CsCd₂NpBr₈ in #147 by r2SCAN+rVV10 → distance to the convex hull 90 meV atom⁻¹, cohesion energy 3.13 eV/atom, ρ 4.87 g cm⁻³, formation energy with SOC -1.425 eV/atom
C15H11BF2N2 in C2/c by r2SCAN+rVV10 → number of electrons in occupied 2p states per N atom 3.5, N 2p-band center vs. VBM (occupied states) -5.54 eV, number of electrons in occupied 2p states per F atom 5.5, F 2p-band center vs. VBM (occupied states) -4.59 eV